Simulation summary

formula  functional  remark  adatom–Al bond length (shortest) at the lowest-barrier diffusion transition state [Å]  height above the topmost atom of the clean surface at the saddle point of the lowest-barrier hop [Å]  Hirshfeld spin moment (absolute value) of the diffusing adatom at the top of the lowest hopping barrier [μ_B]
single Mo adatom on the Al(111) surface alloy with 25 at.% Mg in the outermost layer  r2SCAN+rVV10  functionals disagree on its spin; the added element's arrangement is assumed  2.34  1.33  2.53